Compound & Space group & Functional & Formation energy [eV per atom] \\
\hline
C16H13ClFN3O2S & P-1 & r2SCAN+rVV10 & -0.12 \\